## gas-phase reaction Zn(OiPr)2 + H2O → Zn(OH)(OiPr) + iPrOH
transition-state theory on ωB97M(2)//PBE0-D3(BJ) results
remark: not checked against measurements; the saddle lies below the separated products; the reactants first form a complex; the barrier from the reactants' complex may be much higher
log10 k_eff (s⁻¹) per molecule at 100 Pa co-reactant pressure and 200 °C: 3.8
log10 k_eff (s⁻¹) per molecule at 100 Pa co-reactant pressure and 300 °C: 3.5
log10 k_eff (s⁻¹) per molecule at 100 Pa co-reactant pressure and 400 °C: 3.3

## polar orthorhombic (Pca21) HfO2 with Y on 6.25% of the cation sites, compensating vacancies on 1.56% of the O sites and uncompensated vacancies on 1.56% of the O sites, stress-free, one quasi-random Hf30Y2O62 cell, uniform polarization reversal with the polar and spacer layers swapping roles
LDA results
remark: the same calculation in r2SCAN+rVV10 missed its lab check; real films switch at far lower fields
theoretical intrinsic coercivity from the steepest slope of the polarization-reversal path, forward: 13.5 MV/cm
intrinsic coercive field from the maximum slope of the switching path, backward: 9.3 MV/cm

## H⁻ + CH3CHFCH2⁺ (rearranged) ion-pair channel of gas-phase CH3CHFCH3 under electron impact, parent molecule: 2-fluoropropane
ωB97M-V//ωB97X-D3(BJ) results
remark: not checked against measurements
thermodynamic energy threshold E_thr at 0 K: 10.33 eV

## bare Co(0001) slab, S atom (in C4H9S; bonded to C, and to 3 Co of the surface) of reacted BuSH (split into C4H9S (on Co) and H (on Co)), adsorption density 1.19 nm⁻²
r²SCAN+rVV10 results
remark: other products may be lower
S-C bond distance: 1.86 Å
closest S–Co contact distance to the surface: 2.18 Å
d_max(S–Co) to the surface: 2.30 Å
height relative to the topmost heavy atom of the surface before adsorption: 1.8 Å

## α-quartz SiO2(0001) with 9.7 geminal silanols per nm², etch step (*O)SiF3 + CHF3(g) → *OCHF2 + SiF4(g) (CHF3 breaking the last Si-O back bond; once the site has reacted with 1 HF), 1.44 nm² cell
HSE06-D3(BJ)//r²SCAN+rVV10 results
remark: not checked against measurements
reaction energy from separated reactants to separated products: 0.15 eV

## Al replacing In, plus added H, near the interface of an amorphous Al2O3 layer on amorphous In3GaZn2O8, a-In3GaZn2O8 side of interface 1, d = 6.6 Å
HSE06 results
remark: one site in one model; not checked against measurements
hydrogen binding energy (positive when bound, relative to the free atom) for a midgap Fermi level in amorphous In3GaZn2O8: 4.42 eV
energy released on binding a free H atom, with the Fermi level at the conduction-band minimum of amorphous In3GaZn2O8: 3.29 eV

## OH-terminated m-ZrO2(-111) (4.5 bridging OH nm⁻²), Cl atom (bonded to Hf; one of 2 alike) of intact adsorbed HfCl4, adsorption density 0.75 nm⁻²
HSE06 ΔSCF on r²SCAN+rVV10 geometries results
remark: its lab check passed, but had no case like this; a bond of the surface opens
BE(Cl 2p3/2) relative to E_vac of the surface prior to adsorption (single-line experimental calibration): 203.05 eV

## protolytic cleavage of a ligand from NbF5 by CH3CH(CH3)OH yielding Nb(CH3CH(CH3)O)F4 and HF in the gas phase
PW6B95-D3(BJ)//ωB97X-D3(BJ) results
remark: the same calculation in ωB97M-V missed its lab check on activation energies
singlet TS enthalpy relative to isolated reactants (T = 298 K): -7.3 kJ mol⁻¹